Relaxed structures from a DFT study of Re on Si's site at the 30° Shockley partial in Si (Fd-3m)

They can include metastable forms and reference structures, such as a clean host or a free molecule. Learned potentials proposed many of the starting structures, and made any amorphous part.

The defect in the dipole's cell (ReSi575, charge +1), relaxed in r2SCAN:
576
Lattice="20.5541 -18.8822 0.9265 19.5229 18.8822 -0.7957 0 0 15.3992" pbc="T T T"
Si 11.992 9.03 -0.32
Si 27.576 9.807 -0.256
Si 16.501 5.891 -0.151
Si 25.394 6.659 -0.159
Si 25.369 9.009 -0.176
Si 14.223 9.836 -0.22
Si 14.238 12.214 -0.219
Si 16.554 3.534 -0.081
Si 23.234 3.526 -0.054
Si 23.18 5.878 -0.114
Si 18.728 6.669 -0.119
Si 18.706 9.026 -0.142
Si 20.931 9.805 -0.132
Si 20.937 12.162 -0.111
Si 23.158 12.943 -0.132
Si 16.486 12.97 -0.137
Si 16.531 15.332 -0.08
Si 23.189 15.3 -0.072
Si 21.025 2.74 -0.037
Si 18.778 16.112 -0.038
Si 12.381 -0.411 0.144
Si 18.925 -0.395 0.087
Si 14.554 0.389 0.073
Si 21.134 0.387 0.069
Si 12.423 -2.779 0.269
Si 25.763 -2.746 0.266
Si 28.09 -6.661 0.408
Si 10.29 -6.037 0.44
Si 10.284 -3.727 0.439
Si 30.324 -5.843 0.511
Si 30.338 -3.455 0.458
Si 8.053 -6.739 0.558
Si 5.874 -2.781 0.671
Si 32.592 -2.691 0.805
Si 5.947 -0.398 0.842
Si 3.782 0.405 0.925
Si 39.481 -0.398 1.018
Si 37.265 0.405 1.036
Si 32.772 -0.337 1.194
Si 4.061 2.759 1.154
Si 6.33 3.525 1.241
Si 6.377 5.891 1.318
Si 33.106 3.63 1.43
Si 33.14 5.963 1.49
Si 8.626 6.645 1.518
Si 28.7 6.726 1.649
Si 10.876 9.836 1.58
Si 9.181 -0.626 1.719
Si 10.951 2.693 1.682
Si 30.91 2.883 1.703
Si 13.138 5.88 1.681
Si 15.353 9.043 1.721
Si 28.693 9.061 1.652
Si 13.176 3.516 1.765
Si 26.547 3.543 1.825
Si 19.846 5.882 1.816
Si 26.509 5.894 1.764
Si 15.367 6.677 1.754
Si 22.066 6.662 1.811
Si 22.04 9.015 1.792
Si 17.587 9.816 1.776
Si 24.258 9.793 1.758
Si 24.254 12.142 1.777
Si 17.599 12.177 1.792
Si 19.831 12.955 1.819
Si 17.684 2.748 1.869
Si 24.35 2.743 1.876
Si 19.902 3.527 1.878
Si 19.876 15.313 1.879
Si 22.105 16.102 1.874
Si 15.604 -0.397 2.047
Si 22.273 -0.401 1.995
Si 28.816 -0.385 1.996
Si 11.243 0.366 2.04
Si 17.812 0.395 2.011
Si 24.475 0.39 1.967
Si 17.941 -16.118 2.073
Si 20.175 -15.322 2.061
Si 20.239 -12.965 2.145
Si 20.182 -3.533 2.119
Si 15.73 -2.75 2.132
Si 22.4 -2.753 2.127
Si 22.47 -12.182 2.164
Si 15.829 -12.147 2.203
Si 15.828 -9.8 2.233
Si 22.488 -9.821 2.197
Si 18.044 -9.021 2.193
Si 24.72 -9.043 2.246
Si 18.02 -6.668 2.183
Si 24.71 -6.681 2.227
Si 13.574 -5.9 2.247
Si 20.238 -5.887 2.173
Si 13.53 -3.548 2.196
Si 26.905 -3.532 2.23
Si 26.94 -5.895 2.305
Si 9.167 -2.887 2.33
Si 29.128 -2.712 2.311
Si 30.875 0.613 2.274
Si 29.201 -9.854 2.403
Si 11.39 -9.056 2.36
Si 11.378 -6.72 2.378
Si 31.45 -6.664 2.464
Si 6.944 -5.967 2.504
Si 6.959 -3.626 2.547
Si 33.695 -5.897 2.641
Si 33.743 -3.532 2.702
Si 7.246 0.359 2.696
Si 36.007 -2.769 2.794
Si 2.696 -0.409 2.832
Si 0.5 0.399 2.863
Si 36.27 -0.411 2.99
Si 34.108 0.399 3.04
Si 7.474 2.7 3.15
Si 34.201 2.77 3.292
Si 32.032 6.728 3.432
Si 9.746 3.429 3.537
Si 9.753 5.821 3.478
Si 11.994 9.025 3.531
Si 29.788 3.722 3.584
Si 29.796 6.028 3.577
Si 11.989 6.645 3.579
Si 14.231 9.813 3.64
Si 27.584 9.809 3.605
Si 14.321 2.738 3.733
Si 27.657 2.762 3.745
Si 16.495 5.894 3.701
Si 23.186 5.882 3.739
Si 18.725 6.67 3.733
Si 25.396 6.673 3.694
Si 18.704 9.028 3.709
Si 25.371 9.022 3.678
Si 20.931 9.808 3.719
Si 14.254 12.181 3.65
Si 20.939 12.166 3.738
Si 23.166 12.944 3.719
Si 16.495 12.954 3.725
Si 21.03 2.742 3.815
Si 16.547 3.533 3.772
Si 23.237 3.528 3.796
Si 16.55 15.313 3.79
Si 23.207 15.303 3.776
Si 18.788 16.104 3.823
Si 18.962 -0.393 3.932
Si 25.527 -0.403 3.937
Si 21.168 0.39 3.918
Si 27.697 0.396 3.895
Si 21.266 -16.119 3.977
Si 16.882 -15.306 4.028
Si 23.512 -15.326 4.011
Si 19.061 -2.747 4.033
Si 12.228 -0.427 4.05
Si 14.443 0.388 3.953
Si 16.923 -12.952 4.107
Si 23.576 -12.967 4.091
Si 19.142 -12.169 4.08
Si 19.15 -9.812 4.114
Si 21.373 -9.032 4.119
Si 21.353 -6.676 4.107
Si 16.908 -5.887 4.109
Si 23.579 -5.9 4.136
Si 16.853 -3.535 4.057
Si 23.527 -3.544 4.074
Si 12.416 -2.773 4.127
Si 25.747 -2.751 4.116
Si 25.819 -12.192 4.16
Si 25.844 -9.824 4.184
Si 14.719 -9.022 4.167
Si 14.697 -6.674 4.16
Si 12.514 -9.824 4.253
Si 28.084 -9.045 4.301
Si 28.093 -6.665 4.254
Si 10.245 -5.912 4.299
Si 10.225 -3.552 4.304
Si 30.344 -3.457 4.291
Si 8.048 -6.727 4.419
Si 30.33 -5.846 4.35
Si 5.913 -2.806 4.516
Si 32.632 -2.74 4.625
Si 6.114 -0.439 4.633
Si 3.9 0.385 4.732
Si 30.938 0.604 4.731
Si 33 -0.407 4.942
Si 39.505 -0.409 4.92
Si 37.324 0.402 4.958
Si 4.076 2.749 4.993
Si 6.341 3.513 5.074
Si 33.14 3.621 5.241
Si 6.384 5.882 5.159
Si 33.151 5.957 5.323
Si 30.951 2.853 5.392
Si 8.63 6.641 5.364
Si 10.875 9.836 5.428
Si 10.922 2.679 5.547
Si 13.128 5.869 5.536
Si 28.702 6.718 5.537
Si 28.696 9.054 5.526
Si 13.159 3.501 5.62
Si 26.507 5.895 5.618
Si 15.36 6.668 5.612
Si 15.351 9.034 5.584
Si 22.039 9.016 5.644
Si 17.587 9.808 5.632
Si 24.258 9.788 5.617
Si 24.25 12.138 5.637
Si 29.003 -0.363 5.738
Si 24.35 2.74 5.731
Si 17.689 2.75 5.717
Si 19.907 3.53 5.729
Si 26.544 3.545 5.659
Si 19.849 5.884 5.668
Si 22.069 6.664 5.663
Si 17.604 12.168 5.652
Si 19.836 12.952 5.673
Si 19.886 15.31 5.736
Si 22.115 16.102 5.722
Si 17.831 0.397 5.834
Si 17.962 -16.114 5.932
Si 20.187 -15.316 5.921
Si 15.635 -0.398 5.853
Si 22.261 -0.402 5.876
Si 24.463 0.388 5.862
Si 20.242 -12.959 5.996
Si 22.471 -12.174 6.017
Si 15.836 -12.147 6.046
Si 22.49 -9.815 6.047
Si 18.045 -9.021 6.044
Si 18.018 -6.669 6.036
Si 20.235 -5.889 6.026
Si 13.536 -3.553 6.045
Si 20.179 -3.534 5.971
Si 15.735 -2.752 5.975
Si 22.396 -2.755 5.98
Si 11.087 0.347 5.99
Si 15.83 -9.8 6.08
Si 24.724 -9.036 6.097
Si 24.717 -6.673 6.075
Si 13.579 -5.905 6.089
Si 26.952 -5.885 6.15
Si 26.921 -3.518 6.07
Si 29.157 -2.7 6.145
Si 11.392 -9.063 6.182
Si 11.382 -6.727 6.178
Si 29.202 -9.858 6.251
Si 31.447 -6.664 6.312
Si 9.14 -2.877 6.309
Si 6.939 -5.976 6.371
Si 6.942 -3.634 6.433
Si 33.695 -5.911 6.496
Si 33.745 -3.549 6.555
Si 36.002 -2.771 6.648
Si 7.08 0.388 6.648
Si 2.76 -0.409 6.652
Si 0.564 0.397 6.709
Si 36.217 -0.408 6.868
Si 34.044 0.436 6.891
Si 9.134 -0.623 6.96
Si 7.443 2.719 7.019
Si 34.186 2.789 7.135
Si 9.745 5.828 7.332
Si 32.042 6.723 7.27
Si 9.729 3.439 7.393
Si 29.854 3.536 7.387
Si 29.853 5.896 7.414
Si 11.984 6.649 7.431
Si 11.991 9.029 7.382
Si 25.372 9.003 7.537
Si 14.226 9.824 7.498
Si 27.582 9.79 7.468
Si 14.245 12.198 7.519
Si 14.332 2.737 7.579
Si 27.672 2.757 7.571
Si 16.552 3.535 7.621
Si 23.241 3.529 7.649
Si 16.5 5.893 7.552
Si 23.184 5.879 7.594
Si 18.727 6.67 7.584
Si 25.402 6.651 7.556
Si 18.705 9.027 7.563
Si 20.93 9.806 7.571
Si 20.935 12.163 7.594
Si 23.157 12.944 7.573
Si 16.492 12.958 7.577
Si 16.544 15.317 7.648
Si 23.188 15.301 7.634
Si 27.889 0.423 7.696
Si 21.029 2.74 7.67
Si 18.788 16.107 7.676
Si 21.286 -16.118 7.827
Si 12.378 -0.412 7.844
Si 18.921 -0.395 7.791
Si 25.667 -0.403 7.762
Si 14.551 0.389 7.773
Si 21.128 0.386 7.777
Si 16.881 -15.308 7.88
Si 23.527 -15.328 7.855
Si 23.582 -12.968 7.936
Si 19.144 -12.168 7.931
Si 16.845 -3.534 7.909
Si 23.537 -3.536 7.92
Si 19.054 -2.748 7.886
Si 16.924 -12.952 7.953
Si 25.825 -12.197 8.005
Si 19.153 -9.812 7.963
Si 25.847 -9.827 8.031
Si 14.715 -9.028 8.016
Si 21.376 -9.03 7.969
Si 14.688 -6.678 8.012
Si 21.359 -6.672 7.955
Si 16.899 -5.888 7.96
Si 23.586 -5.894 7.984
Si 12.422 -2.78 7.97
Si 25.767 -2.755 7.961
Si 12.502 -9.814 8.099
Si 28.085 -9.045 8.149
Si 28.091 -6.664 8.103
Si 10.289 -6.038 8.142
Si 10.282 -3.728 8.14
Si 30.334 -3.453 8.142
Si 30.328 -5.845 8.201
Si 8.057 -6.75 8.276
Si 5.873 -2.78 8.374
Si 32.62 -2.754 8.471
Si 5.943 -0.398 8.548
Si 3.776 0.405 8.635
Si 33.006 -0.425 8.789
Si 39.525 -0.406 8.761
Si 37.328 0.399 8.808
Si 4.059 2.76 8.857
Si 6.329 3.526 8.942
Si 6.376 5.891 9.018
Si 33.148 3.611 9.112
Si 33.154 5.952 9.166
Si 8.625 6.646 9.219
Si 30.964 2.817 9.334
Si 10.874 9.84 9.279
Si 9.18 -0.626 9.417
Si 10.949 2.693 9.381
Si 13.136 5.88 9.382
Si 28.741 6.643 9.368
Si 15.352 9.039 9.435
Si 28.714 9.009 9.374
Si 13.174 3.516 9.465
Si 26.582 3.501 9.514
Si 19.845 5.881 9.518
Si 26.532 5.861 9.481
Si 15.365 6.674 9.46
Si 22.065 6.662 9.514
Si 22.039 9.014 9.494
Si 17.586 9.815 9.483
Si 24.257 9.791 9.463
Si 24.254 12.141 9.48
Si 17.599 12.175 9.507
Si 19.83 12.954 9.526
Si 31.068 0.495 9.633
Si 17.683 2.746 9.569
Si 24.367 2.735 9.577
Si 19.903 3.527 9.579
Si 19.877 15.311 9.593
Si 22.104 16.103 9.581
Si 15.599 -0.399 9.746
Si 22.284 -0.404 9.693
Si 28.929 -0.432 9.698
Si 11.242 0.366 9.739
Si 17.805 0.393 9.711
Si 24.495 0.387 9.654
Si 17.965 -16.115 9.78
Si 20.191 -15.32 9.767
Si 20.243 -12.962 9.846
Si 20.185 -3.533 9.819
Si 15.728 -2.753 9.832
Si 22.405 -2.755 9.827
Si 15.84 -12.151 9.896
Si 22.473 -12.18 9.865
Si 15.831 -9.802 9.928
Si 22.489 -9.82 9.897
Si 18.047 -9.021 9.892
Si 24.721 -9.044 9.945
Si 18.022 -6.669 9.882
Si 24.71 -6.683 9.925
Si 13.574 -5.907 9.946
Si 20.24 -5.887 9.873
Si 13.528 -3.553 9.896
Si 26.904 -3.542 9.922
Si 26.941 -5.903 10.003
Si 9.167 -2.886 10.031
Si 29.137 -2.759 10.022
Si 29.199 -9.853 10.104
Si 11.395 -9.07 10.054
Si 11.377 -6.728 10.076
Si 31.444 -6.659 10.166
Si 6.944 -5.965 10.208
Si 6.96 -3.625 10.249
Si 33.678 -5.869 10.362
Si 33.699 -3.489 10.446
Si 7.248 0.362 10.396
Si 35.981 -2.765 10.5
Si 2.702 -0.409 10.554
Si 0.509 0.398 10.601
Si 36.211 -0.408 10.721
Si 34.027 0.407 10.801
Si 7.474 2.702 10.85
Si 34.21 2.776 10.991
Si 32.077 6.723 11.123
Si 9.746 3.43 11.237
Si 9.752 5.823 11.178
Si 11.99 9.031 11.232
Si 29.826 3.596 11.25
Si 29.881 5.951 11.321
Si 11.987 6.649 11.279
Si 14.223 9.828 11.345
Si 27.589 9.796 11.3
Si 14.319 2.736 11.431
Si 16.494 5.888 11.402
Si 23.189 5.877 11.436
Si 18.722 6.668 11.432
Si 25.404 6.658 11.395
Si 18.704 9.026 11.41
Si 25.375 9.011 11.377
Si 20.93 9.807 11.419
Si 14.237 12.203 11.362
Si 20.941 12.164 11.44
Si 23.165 12.946 11.418
Si 16.482 12.967 11.43
Si 21.035 2.74 11.512
Si 27.684 2.732 11.479
Si 16.545 3.529 11.472
Si 23.247 3.524 11.494
Si 16.524 15.329 11.5
Si 23.21 15.304 11.477
Si 18.769 16.108 11.527
Si 18.962 -0.395 11.627
Si 25.56 -0.395 11.618
Si 21.169 0.388 11.61
Si 21.27 -16.118 11.687
Si 16.89 -15.302 11.728
Si 23.514 -15.325 11.717
Si 19.062 -2.748 11.732
Si 12.226 -0.429 11.749
Si 27.786 0.308 11.655
Si 14.44 0.386 11.653
Si 23.575 -12.966 11.793
Si 16.927 -12.948 11.806
Si 19.147 -12.165 11.78
Si 19.154 -9.808 11.814
Si 21.378 -9.027 11.819
Si 21.36 -6.669 11.807
Si 16.909 -5.889 11.808
Si 23.589 -5.891 11.836
Si 16.852 -3.537 11.756
Si 23.542 -3.532 11.774
Si 12.416 -2.776 11.826
Si 25.774 -2.747 11.82
Re 30.2 1.14 11.773
Si 25.817 -12.192 11.861
Si 25.842 -9.825 11.885
Si 14.725 -9.026 11.866
Si 14.698 -6.676 11.859
Si 12.518 -9.824 11.951
Si 28.08 -9.047 12.003
Si 28.084 -6.668 11.958
Si 10.247 -5.918 11.997
Si 10.225 -3.555 12.002
Si 30.325 -3.481 12.004
Si 8.05 -6.735 12.114
Si 30.317 -5.858 12.056
Si 5.914 -2.799 12.215
Si 32.513 -2.557 12.303
Si 6.124 -0.435 12.335
Si 3.914 0.387 12.438
Si 32.398 -0.09 12.456
Si 39.455 -0.406 12.637
Si 37.253 0.405 12.688
Si 4.079 2.751 12.697
Si 6.343 3.516 12.775
Si 33.143 3.66 12.93
Si 6.385 5.884 12.86
Si 33.16 5.989 13.043
Si 8.631 6.644 13.064
Si 10.874 9.842 13.13
Si 10.923 2.679 13.246
Si 13.127 5.869 13.234
Si 28.716 6.688 13.236
Si 28.703 9.036 13.21
Si 31.032 2.756 13.263
Si 13.16 3.501 13.319
Si 26.516 5.875 13.313
Si 15.36 6.667 13.309
Si 15.351 9.033 13.278
Si 22.039 9.013 13.34
Si 17.585 9.811 13.329
Si 24.257 9.789 13.308
Si 24.251 12.139 13.331
Si 17.602 12.172 13.347
Si 17.688 2.746 13.413
Si 24.355 2.736 13.429
Si 19.906 3.527 13.423
Si 26.561 3.518 13.394
Si 19.848 5.881 13.363
Si 22.067 6.661 13.357
Si 19.834 12.953 13.37
Si 19.882 15.311 13.43
Si 22.113 16.103 13.418
Si 29.067 -0.317 13.514
Si 17.832 0.394 13.531
Si 17.945 -16.113 13.64
Si 20.176 -15.316 13.625
Si 15.635 -0.399 13.551
Si 22.265 -0.404 13.561
Si 24.47 0.386 13.55
Si 20.238 -12.958 13.699
Si 22.469 -12.171 13.718
Si 15.848 -12.139 13.75
Si 22.493 -9.81 13.748
Si 18.049 -9.017 13.744
Si 18.02 -6.666 13.736
Si 20.238 -5.887 13.725
Si 13.536 -3.555 13.744
Si 20.182 -3.533 13.67
Si 15.734 -2.753 13.673
Si 22.4 -2.755 13.679
Si 11.091 0.347 13.69
Si 15.833 -9.793 13.783
Si 24.727 -9.028 13.797
Si 24.725 -6.66 13.777
Si 13.58 -5.908 13.788
Si 26.948 -3.483 13.783
Si 11.395 -9.069 13.882
Si 11.382 -6.731 13.877
Si 26.961 -5.862 13.854
Si 29.198 -2.661 13.867
Si 29.201 -9.855 13.953
Si 31.437 -6.658 14.017
Si 9.143 -2.877 14.007
Si 6.938 -5.968 14.06
Si 6.943 -3.629 14.126
Si 33.66 -5.834 14.178
Si 33.67 -3.438 14.226
Si 35.945 -2.734 14.34
Si 2.758 -0.408 14.345
Si 7.089 0.389 14.347
Si 0.56 0.398 14.398
Si 35.98 -0.359 14.532
Si 33.703 0.466 14.535
Si 9.14 -0.624 14.661
Si 7.447 2.72 14.719
Si 34.125 2.785 14.863
Si 9.747 5.829 15.031
Si 32.037 6.736 14.988
Si 9.732 3.44 15.093
Si 29.846 3.573 15.141
Si 29.842 5.926 15.136
Si 11.986 6.65 15.129
Si 14.334 2.737 15.277
Si 27.67 2.747 15.316
Si 27.842 0.402 15.392
Si 21.282 -16.118 15.526
Si 25.63 -0.398 15.466
Si 16.841 -15.313 15.577
Si 23.524 -15.327 15.555
Si 23.581 -12.967 15.636
Si 19.136 -12.172 15.633
Si 16.846 -3.532 15.608
Si 23.537 -3.536 15.622
Si 19.055 -2.748 15.584
Si 16.912 -12.957 15.662
Si 25.824 -12.196 15.704
Si 19.149 -9.814 15.665
Si 25.846 -9.826 15.731
Si 14.716 -9.023 15.719
Si 21.374 -9.031 15.67
Si 14.688 -6.675 15.713
Si 21.358 -6.674 15.656
Si 16.9 -5.886 15.66
Si 23.585 -5.894 15.685
Si 12.501 -9.803 15.806
Si 28.084 -9.043 15.849
